Relaxed structures from a DFT study of Pd on Si's site at the perfect screw dislocation in Si (Fd-3m)

They can include metastable forms and reference structures, such as a clean host or a free molecule. Learned potentials proposed many of the starting structures, and made any amorphous part.

The defect in the dipole's cell (PdSi575), relaxed in r2SCAN:
576
Lattice="20.3435 -18.8596 1.9249 19.8426 18.8596 -1.9245 0 0 15.3992" pbc="T T T"
Si 28.891 9.812 -0.945
Si 13.274 8.982 -0.694
Si 26.66 9.062 -0.716
Si 13.275 6.622 -0.631
Si 15.497 9.779 -0.552
Si 24.409 13.006 -0.565
Si 17.763 5.879 -0.462
Si 24.442 5.922 -0.523
Si 19.971 9.04 -0.488
Si 22.193 9.842 -0.528
Si 15.49 12.137 -0.514
Si 22.184 12.201 -0.475
Si 19.982 6.683 -0.448
Si 17.71 12.936 -0.436
Si 17.794 3.524 -0.324
Si 17.678 15.291 -0.295
Si 19.896 16.104 -0.279
Si 15.737 0.366 -0.034
Si 39.043 0.377 0.03
Si 19.847 18.456 -0.031
Si 5.595 0.438 0.084
Si 28.803 0.494 0.303
Si 13.506 -2.811 0.355
Si 26.812 -2.726 0.438
Si 5.487 2.783 0.357
Si 34.526 3.466 0.405
Si 32.31 2.639 0.531
Si 11.32 -3.702 0.643
Si 7.719 3.508 0.603
Si 11.306 -6.021 0.721
Si 7.711 5.883 0.694
Si 29.116 -6.724 0.79
Si 30.02 6.663 0.862
Si 30.023 9.024 0.931
Si 9.925 6.655 1.038
Si 9.921 9.019 0.952
Si 9.055 -6.688 1.05
Si 31.317 -5.941 1.145
Si 27.779 5.968 1.196
Si 12.147 9.788 1.185
Si 31.1 -3.602 1.305
Si 12.205 2.68 1.343
Si 27.779 3.635 1.283
Si 14.407 5.853 1.339
Si 25.547 9.845 1.251
Si 25.543 12.21 1.31
Si 6.759 -2.667 1.383
Si 16.631 6.65 1.437
Si 23.327 6.704 1.412
Si 16.62 9.008 1.389
Si 23.318 9.062 1.38
Si 18.843 9.808 1.435
Si 14.363 12.926 1.395
Si 4.539 -3.49 1.509
Si 25.578 2.781 1.536
Si 14.425 3.493 1.486
Si 21.107 5.902 1.484
Si 18.83 12.164 1.482
Si 21.05 12.967 1.473
Si 33.39 -2.823 1.613
Si 10.286 -0.549 1.6
Si 18.92 2.736 1.634
Si 21.133 3.545 1.615
Si 21.018 15.321 1.615
Si 25.519 0.423 1.844
Si 33.417 -0.472 1.865
Si 16.785 -0.43 1.948
Si 23.351 -0.388 1.909
Si 35.66 0.342 1.944
Si 2.196 0.415 1.914
Si 12.406 0.356 1.877
Si 18.993 0.385 1.898
Si 6.675 -0.342 2.03
Si 19.151 -16.129 2.193
Si 21.364 -15.314 2.207
Si 21.294 -3.541 2.194
Si 16.836 -2.783 2.178
Si 23.513 -2.732 2.23
Si 21.344 -12.958 2.332
Si 19.09 -6.701 2.329
Si 21.31 -5.896 2.333
Si 14.622 -3.589 2.285
Si 28.072 -3.55 2.342
Si 35.644 2.693 2.284
Si 4.365 3.577 2.283
Si 16.882 -12.222 2.378
Si 23.563 -12.157 2.402
Si 16.876 -9.863 2.424
Si 23.559 -9.801 2.427
Si 19.098 -9.058 2.376
Si 14.632 -5.944 2.417
Si 14.659 -13.029 2.474
Si 25.769 -6.65 2.474
Si 10.153 -2.773 2.51
Si 12.414 -9.092 2.628
Si 25.778 -9 2.556
Si 12.417 -6.743 2.632
Si 28 -5.887 2.637
Si 8.815 2.867 2.649
Si 31.169 3.469 2.579
Si 31.156 5.838 2.712
Si 28.886 0.429 2.862
Si 8.71 0.561 2.929
Si 28.894 9.825 2.909
Si 7.933 -5.869 3.041
Si 11.059 5.853 3.031
Si 32.483 -6.712 3.092
Si 28.951 2.78 3.115
Si 7.945 -3.499 3.158
Pd 30.101 -2.628 3.218
Si 11.062 3.486 3.175
Si 13.279 6.648 3.221
Si 26.669 6.704 3.168
Si 13.269 9.014 3.153
Si 26.665 9.065 3.153
Si 24.445 5.925 3.333
Si 15.497 9.791 3.296
Si 22.19 9.836 3.318
Si 15.486 12.148 3.33
Si 24.405 12.996 3.272
Si 17.757 5.872 3.384
Si 19.977 6.677 3.397
Si 19.968 9.034 3.358
Si 22.182 12.194 3.37
Si 17.707 12.945 3.413
Si 34.663 -3.576 3.468
Si 3.387 -2.72 3.49
Si 15.565 2.702 3.467
Si 17.783 3.515 3.52
Si 24.467 3.569 3.457
Si 36.891 -2.781 3.563
Si 22.254 2.763 3.56
Si 17.673 15.301 3.551
Si 19.89 16.108 3.573
Si 26.799 -0.362 3.704
Si 3.241 -0.379 3.828
Si 20.112 -0.403 3.85
Si 36.867 -0.428 3.806
Si 15.608 0.359 3.822
Si 22.305 0.411 3.822
Si 39.077 0.385 3.847
Si 19.829 18.458 3.842
Si 13.382 -0.458 3.925
Si 5.406 0.436 3.901
Si 32.509 0.386 3.93
Si 22.497 -16.094 4.104
Si 17.96 -3.569 4.116
Si 20.174 -2.756 4.088
Si 18.023 -15.353 4.15
Si 17.975 -5.924 4.248
Si 24.731 -3.498 4.181
Si 13.491 -2.803 4.203
Si 5.476 2.796 4.207
Si 18.005 -12.993 4.282
Si 24.694 -12.927 4.329
Si 20.227 -12.183 4.267
Si 20.223 -9.824 4.302
Si 22.447 -9.019 4.338
Si 15.757 -6.727 4.328
Si 22.445 -6.658 4.28
Si 27.016 -2.689 4.251
Si 34.53 3.499 4.275
Si 13.542 -12.245 4.446
Si 15.759 -9.084 4.365
Si 24.674 -5.855 4.366
Si 30.463 -0.576 4.393
Si 32.309 2.706 4.434
Si 26.917 -12.138 4.495
Si 13.54 -9.891 4.506
Si 26.92 -9.779 4.5
Si 11.258 -3.526 4.457
Si 7.661 3.69 4.487
Si 29.152 -6.632 4.641
Si 11.265 -5.902 4.556
Si 7.674 6.011 4.557
Si 29.148 -9.003 4.736
Si 30.024 6.647 4.702
Si 9.928 9.05 4.793
Si 30.021 9.012 4.773
Si 9.05 -6.67 4.907
Si 31.369 -5.829 4.938
Si 9.924 6.686 4.877
Si 27.814 5.865 5.04
Si 12.143 9.843 5.027
Si 31.415 -3.444 5.058
Si 27.833 3.484 5.139
Si 25.531 9.867 5.095
Si 6.768 -2.698 5.202
Si 12.215 2.65 5.219
Si 14.407 5.84 5.182
Si 16.621 9.006 5.234
Si 23.312 9.064 5.229
Si 25.528 12.222 5.161
Si 14.371 12.938 5.249
Si 4.546 -3.506 5.345
Si 14.433 3.475 5.338
Si 21.099 5.906 5.331
Si 16.63 6.646 5.285
Si 23.318 6.706 5.259
Si 18.845 9.808 5.282
Si 18.835 12.165 5.326
Si 21.057 12.971 5.319
Si 33.629 -2.758 5.432
Si 8.69 0.533 5.449
Si 25.598 2.772 5.379
Si 18.911 2.738 5.478
Si 21.124 3.55 5.458
Si 21.029 15.327 5.459
Si 6.572 -0.373 5.734
Si 16.782 -0.433 5.749
Si 23.485 -0.379 5.746
Si 18.973 0.385 5.719
Si 25.715 0.427 5.65
Si 33.703 -0.407 5.751
Si 2.194 0.413 5.812
Si 35.861 0.391 5.801
Si 12.302 0.324 5.87
Si 19.167 -16.124 6.034
Si 21.329 -3.53 6.029
Si 16.829 -2.784 6.014
Si 21.379 -15.314 6.05
Si 14.618 -3.594 6.128
Si 23.566 -2.723 6.058
Si 35.694 2.725 6.129
Si 4.36 3.573 6.138
Si 21.358 -12.957 6.179
Si 16.89 -12.206 6.231
Si 19.105 -9.047 6.227
Si 19.099 -6.69 6.18
Si 21.321 -5.885 6.182
Si 14.669 -13.006 6.337
Si 23.577 -12.153 6.25
Si 16.883 -9.85 6.275
Si 23.572 -9.795 6.277
Si 25.798 -6.646 6.333
Si 14.632 -5.948 6.256
Si 12.408 -9.09 6.449
Si 25.799 -9.009 6.404
Si 12.408 -6.733 6.432
Si 28.057 -3.486 6.372
Si 8.823 2.758 6.353
Si 28.023 -5.853 6.513
Si 10.16 -2.883 6.504
Si 31.131 3.491 6.472
Si 31.141 5.858 6.574
Si 10.267 -0.577 6.777
Si 30.4 -0.542 6.837
Si 28.891 9.812 6.751
Si 32.473 -6.636 6.94
Si 7.915 -5.864 6.899
Si 11.042 5.855 6.867
Si 7.911 -3.499 7.037
Si 30.286 -2.853 6.99
Si 11.031 3.485 6.992
Si 26.659 6.715 6.964
Si 13.271 9 6.976
Si 26.658 9.066 6.972
Si 28.921 2.768 7.108
Si 13.273 6.635 7.051
Si 15.497 9.783 7.142
Si 24.406 13.005 7.134
Si 17.762 5.88 7.235
Si 24.443 5.92 7.17
Si 19.982 6.684 7.249
Si 19.969 9.041 7.21
Si 22.192 9.843 7.171
Si 15.492 12.14 7.178
Si 22.181 12.202 7.225
Si 34.719 -3.572 7.344
Si 3.406 -2.724 7.332
Si 15.582 2.709 7.324
Si 24.462 3.564 7.295
Si 17.713 12.937 7.261
Si 36.926 -2.772 7.437
Si 22.247 2.762 7.396
Si 17.793 3.525 7.373
Si 17.7 15.291 7.409
Si 19.91 16.104 7.425
Si 22.298 0.408 7.619
Si 32.444 0.352 7.643
Si 13.572 -0.452 7.741
Si 3.369 -0.38 7.686
Si 20.089 -0.403 7.671
Si 26.68 -0.369 7.707
Si 36.888 -0.424 7.712
Si 15.736 0.366 7.662
Si 39.074 0.391 7.727
Si 19.855 18.455 7.673
Si 5.595 0.438 7.781
Si 20.177 -2.754 7.918
Si 22.491 -16.092 7.964
Si 18.057 -15.325 7.996
Si 17.958 -3.562 7.953
Si 18.024 -12.974 8.129
Si 20.24 -12.173 8.112
Si 20.23 -9.819 8.15
Si 22.444 -6.661 8.13
Si 17.969 -5.918 8.094
Si 24.659 -3.503 8.063
Si 13.504 -2.812 8.052
Si 28.777 0.565 8.061
Si 5.487 2.782 8.055
Si 34.541 3.488 8.111
Si 24.692 -12.93 8.187
Si 15.756 -9.078 8.215
Si 22.45 -9.017 8.186
Si 15.749 -6.721 8.178
Si 24.666 -5.86 8.215
Si 26.881 -2.696 8.194
Si 13.531 -12.224 8.301
Si 11.318 -3.702 8.341
Si 32.324 2.673 8.251
Si 7.719 3.506 8.3
Si 26.907 -12.128 8.393
Si 13.527 -9.861 8.354
Si 26.911 -9.777 8.379
Si 11.306 -6.021 8.418
Si 7.711 5.881 8.391
Si 29.148 -6.664 8.51
Si 29.145 -9.029 8.596
Si 30.017 6.676 8.563
Si 9.924 9.014 8.648
Si 30.023 9.033 8.63
Si 9.054 -6.688 8.748
Si 9.925 6.651 8.734
Si 31.362 -5.896 8.871
Si 27.764 6.012 8.886
Si 12.159 9.758 8.877
Si 25.547 9.843 8.947
Si 31.365 -3.531 9.011
Si 12.205 2.68 9.038
Si 27.753 3.696 8.97
Si 14.404 5.858 9.027
Si 25.543 12.209 9.007
Si 6.754 -2.669 9.084
Si 16.629 6.651 9.134
Si 23.327 6.703 9.107
Si 16.617 9.009 9.088
Si 23.318 9.061 9.077
Si 18.84 9.809 9.135
Si 14.374 12.913 9.099
Si 4.533 -3.492 9.211
Si 25.57 2.795 9.233
Si 14.424 3.496 9.179
Si 21.106 5.902 9.181
Si 18.825 12.165 9.184
Si 21.046 12.965 9.175
Si 33.589 -2.794 9.27
Si 10.286 -0.55 9.299
Si 18.919 2.737 9.331
Si 21.133 3.544 9.309
Si 21.01 15.319 9.328
Si 25.5 0.436 9.534
Si 33.506 -0.451 9.57
Si 16.785 -0.428 9.644
Si 23.336 -0.381 9.606
Si 2.201 0.413 9.617
Si 12.406 0.355 9.574
Si 18.994 0.385 9.592
Si 35.721 0.367 9.644
Si 6.671 -0.344 9.73
Si 19.166 -16.117 9.892
Si 21.376 -15.304 9.906
Si 21.28 -3.539 9.885
Si 16.838 -2.782 9.867
Si 23.489 -2.724 9.918
Si 21.353 -12.949 10.031
Si 19.09 -6.698 10.026
Si 21.308 -5.893 10.029
Si 14.624 -3.587 9.979
Si 35.666 2.711 9.985
Si 4.363 3.57 9.982
Si 16.89 -12.212 10.078
Si 23.57 -12.148 10.101
Si 16.88 -9.856 10.123
Si 23.568 -9.791 10.127
Si 19.101 -9.054 10.074
Si 14.633 -5.942 10.114
Si 14.668 -13.012 10.177
Si 25.789 -6.629 10.187
Si 28.042 -3.494 10.24
Si 10.153 -2.774 10.209
Si 12.415 -9.087 10.327
Si 25.786 -8.984 10.259
Si 12.418 -6.739 10.33
Si 8.813 2.863 10.348
Si 31.159 3.492 10.286
Si 28.025 -5.862 10.37
Si 31.155 5.855 10.413
Si 8.708 0.558 10.628
Si 28.791 0.579 10.552
Si 28.893 9.829 10.61
Si 7.933 -5.87 10.74
Si 11.059 5.844 10.727
Si 32.508 -6.756 10.788
Si 28.908 2.882 10.814
Si 7.944 -3.5 10.857
Si 30.238 -2.766 10.926
Si 11.062 3.479 10.872
Si 13.282 6.632 10.92
Si 26.663 6.717 10.873
Si 13.274 8.992 10.854
Si 26.663 9.073 10.856
Si 24.44 5.931 11.033
Si 15.496 9.784 11.001
Si 22.191 9.834 11.018
Si 15.48 12.142 11.042
Si 24.406 12.991 10.974
Si 17.756 5.872 11.083
Si 19.978 6.676 11.096
Si 19.967 9.033 11.057
Si 22.182 12.192 11.071
Si 17.701 12.941 11.121
Si 34.709 -3.593 11.182
Si 3.382 -2.725 11.198
Si 15.564 2.706 11.165
Si 17.783 3.514 11.218
Si 24.459 3.576 11.157
Si 36.918 -2.786 11.276
Si 22.248 2.768 11.259
Si 17.651 15.295 11.281
Si 19.874 16.102 11.291
Si 26.755 -0.336 11.413
Si 3.237 -0.384 11.533
Si 20.103 -0.4 11.548
Si 36.883 -0.433 11.515
Si 15.608 0.361 11.519
Si 22.294 0.418 11.521
Si 13.383 -0.457 11.623
Si 5.404 0.43 11.604
Si 32.499 0.36 11.595
Si 39.086 0.383 11.554
Si 19.822 18.453 11.553
Si 22.497 -16.097 11.805
Si 17.949 -3.568 11.811
Si 20.158 -2.753 11.779
Si 30.378 -0.549 11.849
Si 18.039 -15.341 11.851
Si 17.973 -5.922 11.945
Si 24.623 -3.493 11.903
Si 13.495 -2.802 11.9
Si 5.471 2.788 11.908
Si 18.012 -12.985 11.982
Si 24.688 -12.936 12.028
Si 20.231 -12.18 11.966
Si 20.221 -9.823 12.001
Si 22.442 -9.021 12.037
Si 15.755 -6.724 12.027
Si 22.433 -6.662 11.979
Si 26.836 -2.671 12.003
Si 34.523 3.49 11.969
Si 13.543 -12.237 12.147
Si 15.759 -9.081 12.064
Si 24.654 -5.855 12.065
Si 32.302 2.684 12.116
Si 26.91 -12.156 12.194
Si 13.541 -9.884 12.206
Si 26.908 -9.802 12.199
Si 11.261 -3.525 12.155
Si 7.657 3.678 12.187
Si 11.266 -5.9 12.256
Si 7.667 5.995 12.256
Si 29.136 -9.052 12.442
Si 29.138 -6.695 12.357
Si 30.021 6.654 12.404
Si 9.924 9.009 12.496
Si 30.021 9.016 12.475
Si 9.05 -6.667 12.607
Si 9.921 6.655 12.578
Si 31.388 -6.029 12.689
Si 31.397 -3.713 12.775
Si 27.806 5.884 12.753
Si 12.148 9.767 12.752
Si 25.533 9.864 12.803
Si 6.769 -2.7 12.903
Si 12.215 2.649 12.919
Si 27.816 3.511 12.858
Si 14.407 5.838 12.888
Si 16.621 9.002 12.938
Si 23.312 9.064 12.931
Si 25.53 12.22 12.865
Si 4.547 -3.51 13.048
Si 14.434 3.474 13.04
Si 21.098 5.906 13.033
Si 16.631 6.643 12.986
Si 23.317 6.706 12.963
Si 18.845 9.805 12.984
Si 18.835 12.163 13.03
Si 14.351 12.916 12.965
Si 21.057 12.968 13.021
Si 33.572 -2.817 13.105
Si 25.583 2.786 13.085
Si 8.69 0.529 13.15
Si 18.91 2.738 13.179
Si 21.123 3.551 13.161
Si 21.029 15.325 13.165
Si 33.656 -0.459 13.426
Si 6.572 -0.376 13.435
Si 16.781 -0.43 13.45
Si 18.972 0.386 13.423
Si 25.689 0.442 13.363
Si 23.462 -0.373 13.451
Si 2.188 0.407 13.518
Si 35.822 0.357 13.493
Si 12.303 0.323 13.571
Si 19.168 -16.127 13.736
Si 21.275 -3.533 13.736
Si 16.828 -2.782 13.716
Si 21.379 -15.318 13.752
Si 14.618 -3.592 13.829
Si 23.484 -2.72 13.769
Si 35.676 2.699 13.823
Si 4.354 3.563 13.839
Si 21.353 -12.963 13.879
Si 16.885 -12.212 13.931
Si 19.099 -9.052 13.927
Si 19.089 -6.696 13.88
Si 21.306 -5.89 13.88
Si 14.664 -13.013 14.035
Si 23.571 -12.162 13.95
Si 16.878 -9.855 13.976
Si 23.561 -9.807 13.975
Si 25.774 -6.668 14.025
Si 14.632 -5.947 13.957
Si 27.978 -3.514 14.018
Si 25.786 -9.028 14.1
Si 12.409 -6.731 14.133
Si 8.823 2.753 14.056
Si 12.408 -9.088 14.15
Si 27.994 -5.882 14.203
Si 10.164 -2.884 14.203
Si 31.126 3.477 14.157
Si 31.137 5.847 14.269
Si 30.362 -0.611 14.363
Si 10.269 -0.578 14.477
Si 7.916 -5.865 14.6
Si 30.212 -2.923 14.597
Si 11.042 5.847 14.574
Si 32.482 -6.742 14.676
Si 7.915 -3.499 14.737
Si 11.031 3.479 14.697
Si 26.663 6.709 14.684
Si 28.926 2.73 14.798
Si 3.407 -2.725 15.034
Si 15.582 2.709 15.027
Si 24.459 3.567 15.006
Si 34.603 -3.593 15.075
Si 22.245 2.764 15.102
Si 36.844 -2.79 15.158
Si 32.382 0.309 15.293
Si 22.294 0.411 15.33
Si 13.572 -0.452 15.443
Si 3.37 -0.38 15.388
Si 20.086 -0.403 15.377
Si 26.672 -0.382 15.402
Si 36.846 -0.439 15.416
Si 20.162 -2.754 15.636
Si 22.485 -16.1 15.667
Si 18.042 -15.342 15.694
Si 17.948 -3.563 15.664
Si 24.604 -3.526 15.737
Si 18.013 -12.988 15.829
Si 20.231 -12.185 15.812
Si 20.22 -9.83 15.849
Si 22.425 -6.674 15.827
Si 17.967 -5.92 15.797
Si 24.683 -12.942 15.888
Si 15.753 -9.082 15.916
Si 22.439 -9.029 15.885
Si 15.747 -6.724 15.88
Si 24.644 -5.879 15.906
Si 13.526 -12.232 15.999
Si 26.898 -12.147 16.092
Si 13.525 -9.867 16.054
Si 26.894 -9.802 16.075
Si 29.129 -9.073 16.289
